[DFT-PBE] CoGe2NiSi4 [Pm]: mean distance d_avg of the 10 nearest atoms from the Ge site = 2.890 Å
[DFT-PBEsol] KScZr₂O₆ [P4/mmm, No. 123]: computed Eg (direct) = 1.984 eV
[PBEsol+D3(BJ)] Mg₂CdCl₆ [C2/m, No. 12] (remark: doubtful: it includes the strain energy of another functional's geometry): enthalpy of formation = -1.74 eV per atom
[optB88-vdW] SnGeSi [P3m1], +2.4% uniaxial strain along [0001], other dimensions held: DOS near EF (about ±0.2 eV) = 0.066 states/eV per atom, E_strain = 5.423 meV atom⁻¹, uniaxial normal stress (compression negative) = 2.639 GPa
[DFT-r2SCAN] LiOH [R3m], -3% uniaxial strain along [0001]: E_strain = 2.275 meV atom⁻¹, uniaxial normal stress (compression negative) = -3.209 GPa
[DFT (LDA)] VS₂ [Pnnm, No. 58]: DOS near EF (about ±0.2 eV) = 0.748 states/eV per atom, spin polarization near the Fermi level = 25.54 %, largest atomic spin magnetic moment = 0.680 Bohr magnetons
[DFT (LDA)] Ba₂Sn₂Se₃Te₃ [Cm, No. 8]: DOS near EF (about ±0.2 eV) = 0.181 states/eV per atom
[DFT-PBEsol] PdIn [Pm3̄m, No. 221]: V/N = 17.1 Å3/atom